Simulation summary

HSE06 predicts that LiBSe2 (#122) has a calculated minimum direct energy gap of 2.860 eV.

ωB97X gives LiScSn2O6 (R3) (+2.4% uniaxial strain along [0001]) a calculated minimum direct energy gap of 9.126 eV, an energy relative to the unstrained structure of 4.075 meV per atom and a uniaxial tensile stress (negative in compression) of 4.979 GPa.